compound	space group	method	calculated band-gap energy [eV]
Mg<sub>2</sub>Pd<sub>3</sub>Sn	P-3m1	HSE	0.00